DFT (LDA) run on rhombohedral PbHgS2 [#160] finished: density = 6.798 g/cm3, mean nearest-neighbour distance = 2.589 Å, a-axis lattice constant = 4.159 Å, unit cell dimension c = 23.09 Å, average distance from the Hg site to its 4 nearest neighbors = 2.533 Å